initially bare Si(100), with buckled dimers (p(2×2)), then modified (added HBr: 5.1 per nm²), recoil ejection of Br from the surface, kick along the outward normal to the Br atom, which has 1 Br-Si bond to the surface and is outermost, 1.18 nm² cell at 0 K
functional: HSE06 on r²SCAN geometries
remark: the same calculation in r2SCAN missed its lab check on differences between elements' cohesive energies
vertical dissociation energy for removing a neutral bromine atom at fixed geometry: 3.62 eV

amorphous Ru70Ta30
functional: r²SCAN
remark: not checked against measurements; a learned potential made the glass
density: 13.65 g/cm³
rough bulk modulus: 280 GPa

zinc blende Ge0.5Si0.5, In substitutional on Si, ordered approximant, net defect charge -1 e, 1×10²⁶ defects/m³, e-ph scattering omitted
functional: PBEsol (partly with r²SCAN force constants) + T-matrix and Boltzmann transport
remark: the same calculation in r2SCAN missed its lab check on dopants that give free carriers; the real, disordered material conducts heat much less well
avg. phonon-defect scattering rate (ΔIFC only, f = 0.5 THz): 0.0070 ns⁻¹
avg. phonon-defect scattering rate (ΔIFC only, f = 1 THz): 0.12 ns⁻¹
avg. phonon-defect scattering rate (ΔIFC only, f = 1.5 THz): 0.87 ns⁻¹
avg. phonon-defect scattering rate (ΔIFC only, f = 2 THz): 16 ns⁻¹
avg. phonon-defect scattering rate (ΔIFC only, f = 3 THz): 57 ns⁻¹
avg. phonon-defect scattering rate (ΔIFC only, f = 4 THz): 39 ns⁻¹

InGaZnO4 (amorphous, quench rate = 3 K/ps), O atom (neighbours Ga at 1.78 Å (which has 4 O), Zn at 2.02 Å (4 O), In at 2.18 Å (5 O); 2.22 Å from the defect) at an O vacancy (charge +2; the missing O was bonded to 2 In and 1 Ga; nearest metals In at 2.5 Å, In at 2.6 Å, Ga at 2.6 Å, Ga at 3.2 Å and Zn at 3.2 Å)
functional: HSE06 ΔSCF on r²SCAN geometries
remark: not checked against measurements; a learned potential made the glass; without the cell's charged background, about 0.2 eV higher per unit of positive charge
ΔE_B(O 1s) with respect to the pristine-film O average: -0.39 eV

otherwise adsorbate-free Ge(001)-(2×1), reaction BH2* → BH* + H* (decomposition of an adsorbed fragment; the group's H moves to a surface Ge atom that is three or more bonds from its site, and its B atom bonds to a surface Ge atom that is two bonds from its site) at the two atoms of one dimer (Ge-BH2 and Ge-H), 2.56 nm² supercell
functional: r²SCAN+rVV10
remark: not checked against measurements; a state with two lone dangling bonds may have a lower, spin-polarized form; the surface rearranged as it relaxed
energy of the products relative to the reactants: 0.47 eV

interstitial Ba atom in organosilicate glass (SiCOH) with 25% CH2 bridges, q = 0, average of the lowest-energy sites of the cells
functional: DD-PBE0 on r²SCAN geometries
remark: not checked against measurements; the glass is a bond-switching model
solution energy relative to a free Ba atom: -1.72 eV

clean molybdenum (110) surface, reaction Ru(tmm)(CO)3 → C7H5O3Ru* + H* (by C-H scission; Ru(tmm)(CO)3 = tricarbonyl(trimethylenemethane)ruthenium) at a full inhibitor layer of ethanol (bound by EtOH → C2H5O* + ½ H2; 5.9 per nm²), surface cell area 1.54 nm²
functional: rev-vdW-DF2//r²SCAN+rVV10
remark: not checked against measurements; the inhibitors move aside, over an unknown barrier
final-state energy with products adsorbed, relative to reactants at infinite separation: -0.23 eV

CuAu3 (space group Pm-3m)
functional: PBEsol + Boltzmann transport with electron-phonon scattering
remark: the same calculation in r2SCAN missed its lab check on Hall coefficients for a constant mean free path
low-field Hall coefficient R_0 at T = 295 K: -0.347 ×10⁻¹⁰ m³/C
295 K carrier Hall mobility (phonon scattering only): 7.2 cm² V⁻¹ s⁻¹

amorphous In-Ga-Zn oxide (In:Ga:Zn = 1:4:1), O atom (neighbours Ga at 1.82 Å (which has 3 O), Ga at 1.86 Å (5 O), In at 2.11 Å (6 O); 3.04 Å from the defect) at an O vacancy (charge +1; the missing O was bonded to 1 Ga and 2 Zn; nearest metals Ga at 1.8 Å, Zn at 2.0 Å, Zn at 2.3 Å, Ga at 3.2 Å and Ga at 3.5 Å)
functional: r²SCAN
remark: a learned potential made the glass; this form is never the stable one in HSE06
integrated s spin density within the atom's PAW sphere: 0.005 electrons
p-orbital spin population in the atom's PAW sphere: 0.031 electrons

zinc blende GaSb (space group F-43m), H at an interstitial site, lowest formation energy configuration for each q
functional: DD-r²SCAN
remark: not checked against measurements
lowest principal elastic dipole moment at charge +1 and E_F = E_v (positive sign: defect expands the lattice): 4.5 eV
middle eigenvalue of the elastic dipole tensor, charge state +1, E_F at the valence band maximum (positive for lattice expansion): 4.5 eV
P_max(q = +1, E_F = E_VBM), largest eigenvalue of the elastic dipole tensor (positive = expansion): 7.2 eV

Al(111) with one top-layer Al atom replaced by W
functional: rev-vdW-DF2
signed vertical distance of W above the clean slab's top atoms: -0.31 Å
W off-centering distance: 0.31 Å
shortest d(W–Al): 2.64 Å
Bader charge on W: -2.15 e
largest atomic displacement in the host lattice: 0.09 Å

amorphous WO3 with 4.1 OH/nm² (model of the native oxide on W), reaction O-H* + Ru(tmm)(CO)3 → O-Ru(CO)3(tmm·H)* (Ru(tmm)(CO)3 = tricarbonyl(trimethylenemethane)ruthenium) at a full inhibitor layer of acetic acid (bound by AcOH + OH* → C2H3O2* + H2O; 3.4 per nm²), lateral cell area 1.46 nm², under 10 Pa of gas
functional: transition-state theory on optB88-vdW//r²SCAN+rVV10
remark: not checked against measurements; an unconfirmed saddle; one patch of a glass that a learned potential made; the product can fall back, so it assumes a further step that takes 1 s; with estimated vibrations
lg(r_net / s⁻¹) per site, competing pathways excluded, T = 150 °C: -16.8
lg(r_net / s⁻¹) per site, competing pathways excluded, T = 250 °C: -16.3
lg(r_net / s⁻¹) per site, competing pathways excluded, T = 350 °C: -15.9

a-SiO2 slab with 4.1 surface OH per nm², reaction [CH2O3S]H* + RuO4 → [CH2O3S]ORuO2(OH)* at a full inhibitor layer of methanesulfonic acid (bound by MeSO3H + OH* → CH3SO3* + H2O; 3.4 per nm²), less one molecule per cell,, lateral cell area 1.45 nm², under 10 Pa of gas
functional: transition-state theory on optB88-vdW//r²SCAN+rVV10
remark: not checked against measurements; an unconfirmed saddle; one patch of a glass that a learned potential made; the slab has a lower form; with estimated vibrations
lg(r_net / s⁻¹) per site, competing pathways excluded, T = 150 °C: -9.9
lg(r_net / s⁻¹) per site, competing pathways excluded, T = 250 °C: -8.0
lg(r_net / s⁻¹) per site, competing pathways excluded, T = 350 °C: -7.4

the reaction C2H5* → CH3* + CH2* on Ni-terminated δ-Ni2Si(100) (axes b < a < c)
functional: harmonic transition-state theory on optB88-vdW//rev-vdW-DF2
remark: the same calculation in rev-vdW-DF2 missed its lab check on barriers
200 °C forward rate constant, log10(k/s⁻¹): 2.8
300 °C forward rate constant, log10(k/s⁻¹): 4.7
400 °C forward rate constant, log10(k/s⁻¹): 6.0
log10 of the site-normalized backward rate constant in s⁻¹ at unit coverages, 300 °C: 7.9

gas-phase ion-pair formation e⁻ + Hf(OMe)3(SMe) → Hf(OMe)3⁺ + SMe⁻ + e⁻
functional: PBE0-D3(BJ)//ωB97X-D3(BJ)
remark: not checked against measurements
E_th (thermochemical, 0 K): 8.06 eV

(Ga, Ta) co-doped SrTiO3 perovskite (1 Ga and 1 Ta on Ti sites per 4 f.u.), lowest-energy configuration found, zero stress, space group P4, pseudocubic axes with a ≤ b ≤ c
functional: r²SCAN+rVV10
remark: not checked against measurements
lattice parameter a: 3.897 Å
b-axis length: 3.897 Å
lattice parameter c: 3.953 Å
formula-unit volume: 60.02 Å³
mean interoctahedral B–X–B bond angle: 172.2 °